First-principles data

Calculations on the reaction Ru(tmm)(CO)3 → Ru(tmm)(CO)2* + CO (Ru(tmm)(CO)3 = tricarbonyl(trimethylenemethane)ruthenium) at a full inhibitor layer of butylphosphonic acid (bound by BuPO3H2 + OH* → PC4H10O3* + H2O; 3.4 per nm²) on non-crystalline SiO2 with 4.1 surface OH groups per square nanometer (surface cell area 1.45 nm², p = 10 Pa) with transition-state theory on ωB97M-V//r2SCAN+rVV10 (remark: not checked against measurements; from a constrained structure, not a true saddle; one patch of a glass that a learned potential made; the slab has a lower form; with estimated vibrations) yield a log10(k/s⁻¹) from the adsorbed state at 250 °C of -19.7.
Calculations on the reaction [C2H2N3]H* + MoCl5 → [C2H2N3]MoCl4* + HCl at a full inhibitor layer of 1,2,4-triazole (bound by triazole + OH* → C2H2N3* + H2O; 2.7 per nm²), less one molecule per cell, on amorphous Al2O3 with 7.2 OH per nm² (1.11 nm² cell, gas at 10 Pa) with transition-state theory on optB88-vdW//r2SCAN+rVV10 (remark: not checked against measurements; an unconfirmed saddle; one patch of a glass that a learned potential made; the slab has a lower form; with estimated vibrations) yield a log10(k/s⁻¹) from the adsorbed state at 400 °C of -9.3.
With transition-state theory on rev-vdW-DF2//r2SCAN+rVV10, we obtain for the reaction [C6H13S]* + Hf(NMe2)4 → NMe2* + [C6H13S]Hf(NMe2)3 (Hf(NMe2)4 = tetrakis(dimethylamido)hafnium) at a full inhibitor layer of hexanethiol (bound by HexSH + OH* → C6H13S* + H2O; 4.2 per nm²) on non-crystalline HfO2 with 6.7 surface OH groups per square nanometer (surface cell area 1.19 nm², p = 10 Pa) (remark: not checked against measurements; from a constrained structure, not a true saddle; one patch of a glass that a learned potential made; the constraint may raise the top; the products lie above the transition state; with estimated vibrations) a log10(k/s⁻¹) from the adsorbed state at 250 °C of -14.9.
Calculations on the reaction SiH(NMe2)3 → SiH(NMe2)2* + NMe2* (SiH(NMe2)3 = tris(dimethylamino)silane) on bare W(110) (1.13 nm² cell, gas at 10 Pa) with transition-state theory on rev-vdW-DF2//r2SCAN+rVV10 (remark: this method missed its lab check on sticking probabilities; with estimated vibrations) yield a log10(k/s⁻¹) from the adsorbed state at 250 °C of 11.6.